Simulation summary

r²SCAN gives a nearest-neighbor Fe_Ga–Mg_Ga pair in hexagonal GaN (Cs geometry, charge q = -1) an average Mg–N bond length over 4 bonds to the defect Mg of 2.034 angstrom and a total magnetic moment (spin contribution) of 5 μB.